Computed values

The band of the wag of CH2 bonded to two C (mixed with the bend of CH bonded to two C and Ru; the higher in wavenumber of 2 such; one mode per cell) at the reacting site after the step Ru(chd)(CO)3 → Ru(chd)(CO)2* + CO (chd = 1,3-cyclohexadiene) on (101)-oriented alpha-cristobalite SiO2 with 4.9 Q3 Si-OH surface sites per nm² (1.6 nm² per periodic cell) was studied in r2SCAN+rVV10 (remark: not checked against measurements; the product may have lower forms), where its infrared intensity (per cell, field normal to the surface) equals 0.1 km/mol. The band of the bend of SiH bonded to three Si (8 modes per cell) at the reacting site after the step Si-H* + SiMe3(NMe2) → Si-SiMe3* + HNMe2 on Si(111), with one H on each top Si atom (1.2 nm² cell) was studied in DFT (PBEsol) (remark: not checked against measurements; the product may have lower forms; rough, from few k-points), where its infrared intensity (per cell, summed over both in-plane directions) equals 2200 km/mol. Within DFT (PBEsol), the band of the N-H stretch of NH bonded to two Si (2 modes per cell) at the reacting site after the step N-H* + Hf(NMe2)4 → N-Hf(NMe2)3* + HNMe2 on β-Si3N4(10-10) with NH2 and NH coverages of 4.5 and 4.5 nm⁻² (1.3 nm² per periodic cell) (remark: not checked against measurements; the product may have lower forms) is found to have an infrared intensity (per cell, field normal to the surface) of 26 km/mol.